When Y2O2(SO4) (yttrium oxysulphate) [C2/c, No. 15] is calculated with r²SCAN shifted to the HSE06 gap, the threshold energy for direct absorption of 1 per micrometer is 7.07 eV, the calculated E_onset − Eg is 0.10 eV, the threshold energy for direct absorption of 10 per micrometer is 7.35 eV, the α_direct at λ = 589 nm is 0.00 per μm and the theoretical maximum power conversion efficiency of a 0.5 μm thick solar cell from direct absorption is 0.0 %.

When YNbNi10 [Pmmm, No. 47] is calculated with DFT-r2SCAN, the saturation magnetization is 0.25 T and the DOS spin polarization at EF is -47 %.